DFT results

Na<sub>3</sub>MoO<sub>4</sub> (#31); r2SCAN+U; volume per atom 15.5 Å³ per atom